[r2SCAN] hexagonal BiSnTi4N2 (space group P-6m2), neutral Bi vacancy, 32-atom cell: density of states within about 0.4 eV of the Fermi energy = 0.610 states/eV per atom
[r2SCAN] tetragonal Pt9RuMg2 (space group P4/mmm), Co replacing Ru, 1 in 4 (remark: doubtful: the cells may be in different spin or electronic states, so their differences needn't come from the stated change): density of states within about 0.4 eV of the Fermi energy = 0.733 states/eV per atom, total magnetization of the cell = 11.25 μB
[HSE06] tetragonal AlRh2Mg2 (space group P4/mbm): density of states within about 0.4 eV of the Fermi energy = 0.212 states/eV per atom
[GFN1-xTB (tight binding)] Nb3Mo9S6As2Se16 (space group P321), middle pair: density of states within about 0.4 eV of the Fermi energy = 0.517 states/eV per atom
[r2SCAN] cubic Ru2GeSi (space group Fm-3m), neutral Ge antisite on the Ru site, 32-atom cell: density of states within about 0.4 eV of the Fermi energy = 0.281 states/eV per atom
[r²SCAN+SOC] orthorhombic Mo4Nb3Ta (space group Pmmm): density of states within about 0.4 eV of the Fermi energy = 0.689 states/eV per atom
[HSE06] hexagonal Y4ZnC2Bi (space group P-6m2): density of states within about 0.4 eV of the Fermi energy = 0.515 states/eV per atom
[N12] tetragonal CrMoV2 (space group P4/mmm), neutral vanadium vacancy, 32-atom cell: density of states within about 0.4 eV of the Fermi energy = 0.994 states/eV per atom
[PBEsol] tetragonal AlZn7Ca2 (space group P-4m2), Sc replacing Ca, 1 in 8: density of states within about 0.4 eV of the Fermi energy = 0.437 states/eV per atom
[PBEsol+D3(BJ)] In2SnBi2 (space group C2/m), Al substituting for Sn, 25% Al (remark: doubtful): density of states within about 0.4 eV of the Fermi energy = 0.469 states/eV per atom
[PBEsol] VB2 (space group P-3m1), F substituting for B, 1 in 36: density of states within about 0.4 eV of the Fermi energy = 0.409 states/eV per atom
[HSE06] triclinic Cu8Te3SeS4 (space group P1): density of states within about 0.4 eV of the Fermi energy = 0.107 states/eV per atom
[HSE12s] cubic ZnPdTi2 (space group F-43m), Mn replacing Ti (next to 4 Pd and 4 Ti), 1 in 16: density of states within about 0.4 eV of the Fermi energy = 0.550 states/eV per atom, spin polarization around the Fermi energy = 15.05 %, total magnetization of the cell = 25.24 μB, largest on-site spin moment = 4.510 μB
[SG4] hexagonal Ga2PdPtZr2 (space group P-6m2): density of states within about 0.4 eV of the Fermi energy = 0.638 states/eV per atom
[HSE06] Mg6Bi2N (space group Fm-3m), neutral Mg vacancy, 36-atom cell: density of states within about 0.4 eV of the Fermi energy = 0.153 states/eV per atom
[r²SCAN+SOC] cubic Ga3CoSc (space group Pm-3m): density of states within about 0.4 eV of the Fermi energy = 0.440 states/eV per atom
[HSE12] orthorhombic TaZrCrC3 (space group Imm2), N replacing C (site 1 of 3), 1 in 15: density of states within about 0.4 eV of the Fermi energy = 0.089 states/eV per atom, spin polarization around the Fermi energy = -30.27 %, total magnetization of the cell = 13.7 μB, largest on-site spin moment = 2.556 μB
[r²SCAN-L] tetragonal Co2CuTe4 (space group I41/amd), neutral Cu self-interstitial, 28-atom cell: density of states within about 0.4 eV of the Fermi energy = 0.384 states/eV per atom
[r²SCAN+rVV10] cubic Ag3CrSe4 (space group P-43m), Cd replacing Ag, 16.7% Cd: density of states within about 0.4 eV of the Fermi energy = 0.426 states/eV per atom, spin polarization around the Fermi energy = 37.38 %, total magnetization of the cell = 3.27 μB, largest on-site spin moment = 2.250 μB
[r2SCAN] orthorhombic ZnCu5Sc6 (space group Cmmm): density of states within about 0.4 eV of the Fermi energy = 0.697 states/eV per atom
[HISS] CaCu2Al2 (space group I4/mmm), neutral Cu vacancy (4-fold site), 30-atom cell: density of states within about 0.4 eV of the Fermi energy = 0.362 states/eV per atom
[WC] CoMg4 (space group Pm-3m): density of states within about 0.4 eV of the Fermi energy = 0.576 states/eV per atom
[r2SCAN] 9R-RuBaO3, S replacing O (site 2 of 2), 1 in 18: density of states within about 0.4 eV of the Fermi energy = 0.591 states/eV per atom
[LDA] Ca2Ir3Rh (space group R-3m): density of states within about 0.4 eV of the Fermi energy = 1.014 states/eV per atom